r²SCAN+rVV10 with HSE06 band edges gives the point defect P_In in tetragonal ordered InAs0.5P0.5 (P-4m2, no. 115) an E_ZPL (hole capture, initial charge +1) of 0.63 eV, a Franck-Condon shift dFC for capture of a hole by a center of charge +1 of 0.20 eV, a mean energy of the phonons coupled to hole capture by a centre of charge +1 of 23 meV, a lower bound on the electron–phonon coupling strength (Huang–Rhys S) for hole capture at defect charge +1 of 8.6, a classical barrier ΔEb for non-radiative hole capture in the +1 charge state of 0.24 eV and a peak emission energy Eem for hole capture at charge +1 (if radiative) of 0.43 eV.